DFT results

compound, space group, system, method, remark, result, measured
orthorhombic ordered Ba0.5Sr0.5ZrO3, Amm2, +3.6% biaxial strain in the (001) plane, r2SCAN, doubtful, hole mass (harmonic mean over directions) 1.329 m_e, -
orthorhombic ordered Sn0.5Si0.5O2, Pmn2_1, +1% biaxial strain in the (001) plane, PBE+D3, -, hole mass (harmonic mean over directions) 1.770 m_e, -
orthorhombic ordered Sn0.5Ge0.5S, Pmc2_1, on the lattice of SnGeSe2, rev-vdW-DF2, doubtful, hole mass (harmonic mean over directions) 0.756 m_e, -
HfSn2SiO8, Cmm2, -1.5% uniaxial strain along [010], PBEsol, -, "hole mass (harmonic mean over directions) 1.623 m_e; energy relative to the unstrained cell 3.827 meV/atom; uniaxial stress, positive in tension -7.061 GPa", -
ZnInAlO4, Imma, -4.5% uniaxial strain along [010], PBEsol, doubtful, hole mass (harmonic mean over directions) 1.731 m_e, -
cubic zinc oxide, F-43m, -, PBEsol, -, hole mass (harmonic mean over directions) 0.329 m_e, "ZnO (wurtzite, P63mc): hole mass = 0.59 m_e (single value)"
Y2Sc2GaN5, C2/m, on the lattice of Y2Sc2InN5, PBE, -, hole mass (harmonic mean over directions) 0.425 m_e, -
ZnTe, F-43m, +3.6% biaxial strain in the (001) plane, PBE, -, "hole mass (harmonic mean over directions) 0.151 m_e; energy relative to the unstrained cell 13.12 meV/atom; mean in-plane stress, positive in tension 1.950 GPa", "unstrained ZnTe (zincblende, F-43m): hole mass = 0.6 m_e"
cubic double perovskite MgSr2TeO6, Fm-3m, -, r2SCAN, doubtful, hole mass (harmonic mean over directions) 1.128 m_e, -
orthorhombic Ba3Ti2SnO9, Cmmm, +2.4% uniaxial strain along [100], r2SCAN+D3(BJ)-ATM, -, "hole mass (harmonic mean over directions) 1.258 m_e; energy relative to the unstrained cell 6.520 meV/atom; uniaxial stress, positive in tension 6.574 GPa", -
orthorhombic TiSO5, Pnma, +3% shear strain between [100] and [001], LDA, doubtful, hole mass (harmonic mean over directions) 1.567 m_e, -
Ba3PbHf2O9, P4/mmm, -, PBEsol, -, hole mass (harmonic mean over directions) 0.642 m_e; shear modulus (Hill average) 91.31 GPa; Young's modulus (Hill average) 228.2 GPa; elastic constant C11 302.7 GPa; elastic constant C12 77.41 GPa, -